At the the study of doping limits (r2SCAN, against HSE06's band edges) level, ZrTiN2S (space group P63mc) shows a VBM-referenced Fermi energy at the hole-doping limit of 0.11 eV and an n-type pinning energy below the CBM of -0.57 eV.
According to the study of doping limits (r2SCAN, against HSE06's band edges), potassium trithiostannate (K2SnS3) (space group No. 62) has a VBM-referenced Fermi energy at the hole-doping limit of 0.07 eV, an n-type pinning energy below the CBM of -0.27 eV and a larger of the n-type and p-type doping limits of 0.07 eV.
According to the study of doping limits (r2SCAN, against HSE06's band edges), Ca2PI (space group R-3m) has a VBM-referenced Fermi energy at the hole-doping limit of 0.44 eV, an n-type pinning energy below the CBM of -0.61 eV and a larger of the n-type and p-type doping limits of 0.44 eV.
At the the study of doping limits (r2SCAN, against HSE06's band edges) level, Mg2PdO4 (space group No. 91) shows a VBM-referenced Fermi energy at the hole-doping limit of 1.26 eV, an n-type pinning energy below the CBM of 0.40 eV and a minimum of the electron and hole doping limits of 0.40 eV.
At the the study of doping limits (r2SCAN, against HSE06's band edges) level, KBiTeO6 (space group No. 149) shows a VBM-referenced Fermi energy at the hole-doping limit of 2.53 eV.
According to the study of doping limits (r2SCAN, against HSE06's band edges), NaMg3Ga3Te8 (space group No. 81) has a VBM-referenced Fermi energy at the hole-doping limit of 0.89 eV, an n-type pinning energy below the CBM of 0.68 eV and a minimum of the electron and hole doping limits of 0.68 eV.
According to the study of doping limits (r2SCAN+rVV10, against HSE06's band edges), Sn5O6 (space group No. 14) has a VBM-referenced Fermi energy at the hole-doping limit of 0.00 eV.
At the the study of doping limits (r2SCAN, against HSE06's band edges) level, Zn3W3O8 (space group No. 166) shows a VBM-referenced Fermi energy at the hole-doping limit of 0.59 eV and an n-type pinning energy below the CBM of 0.97 eV.
At the the study of doping limits (r2SCAN, against HSE06's band edges) level, NaZnP (space group No. 194) shows a VBM-referenced Fermi energy at the hole-doping limit of -0.32 eV and an n-type pinning energy below the CBM of 0.08 eV.
According to the study of doping limits (r2SCAN+rVV10, against HSE06's band edges), BaSc2Se4 (space group No. 62) has a VBM-referenced Fermi energy at the hole-doping limit of -0.57 eV and an n-type pinning energy below the CBM of -0.67 eV.
At the the study of doping limits (r2SCAN, against HSE06's band edges) level, Mg2SeS (space group No. 123) shows a VBM-referenced Fermi energy at the hole-doping limit of 0.15 eV, an n-type pinning energy below the CBM of -0.12 eV and a larger of the n-type and p-type doping limits of 0.15 eV.
According to the study of doping limits (r2SCAN, against HSE06's band edges), KBa3ZnTa3N8 (space group P21/c) has a VBM-referenced Fermi energy at the hole-doping limit of 1.62 eV, an n-type pinning energy below the CBM of 1.59 eV and a minimum of the electron and hole doping limits of 1.59 eV.
According to the study of doping limits (r2SCAN, against HSE06's band edges), Th3Ni3Sb4 (space group I-43d) has a VBM-referenced Fermi energy at the hole-doping limit of -0.70 eV and an n-type pinning energy below the CBM of -0.73 eV.
According to the study of doping limits (r2SCAN, against HSE06's band edges), Y3IrO6 (space group No. 148) has a VBM-referenced Fermi energy at the hole-doping limit of -1.34 eV and an n-type pinning energy below the CBM of 2.89 eV.
According to the study of doping limits (r2SCAN+rVV10, against HSE06's band edges), Ga4SeS3 (space group No. 194) has a VBM-referenced Fermi energy at the hole-doping limit of -0.30 eV, an n-type pinning energy below the CBM of -0.22 eV and a larger of the n-type and p-type doping limits of -0.22 eV.
At the the study of doping limits (r2SCAN+rVV10, against HSE06's band edges) level, KCuZrS3 (space group No. 63) shows a VBM-referenced Fermi energy at the hole-doping limit of -0.59 eV and an n-type pinning energy below the CBM of -0.15 eV.
At the the study of doping limits (r2SCAN, against HSE06's band edges) level, Li11Mg2N5 (space group P63/mmc) shows a VBM-referenced Fermi energy at the hole-doping limit of 1.25 eV, an n-type pinning energy below the CBM of 1.63 eV and a minimum of the electron and hole doping limits of 1.25 eV.
According to the study of doping limits (r2SCAN, against HSE06's band edges), Li2MgSiTe3Se (space group No. 7) has a VBM-referenced Fermi energy at the hole-doping limit of 0.81 eV, an n-type pinning energy below the CBM of 1.22 eV and a minimum of the electron and hole doping limits of 0.81 eV.
According to the study of doping limits (r2SCAN+rVV10, against HSE06's band edges), Cu3Mg2VO6 (space group No. 12) has a VBM-referenced Fermi energy at the hole-doping limit of 0.19 eV and an n-type pinning energy below the CBM of -0.21 eV.
At the the study of doping limits (r2SCAN+rVV10, against HSE06's band edges) level, WMoSe2S2 (space group P-6m2) shows a VBM-referenced Fermi energy at the hole-doping limit of -1.89 eV and an n-type pinning energy below the CBM of -1.29 eV.
According to the study of doping limits (r2SCAN, against HSE06's band edges), Al2CO (space group Pna21) has a VBM-referenced Fermi energy at the hole-doping limit of 1.12 eV and an n-type pinning energy below the CBM of 0.95 eV.
According to the study of doping limits (r2SCAN+rVV10, against HSE06's band edges), BPS4 (space group I-4) has a VBM-referenced Fermi energy at the hole-doping limit of 0.44 eV and an n-type pinning energy below the CBM of 0.85 eV.
At the the study of doping limits (r2SCAN, against HSE06's band edges) level, ilmenite-type magnesium titanium trioxide shows a VBM-referenced Fermi energy at the hole-doping limit of 2.07 eV and an n-type pinning energy below the CBM of 0.32 eV.
At the the study of doping limits (r2SCAN, against HSE06's band edges) level, CuAuAl2O4 (space group No. 187) shows a VBM-referenced Fermi energy at the hole-doping limit of -1.34 eV and an n-type pinning energy below the CBM of 1.57 eV.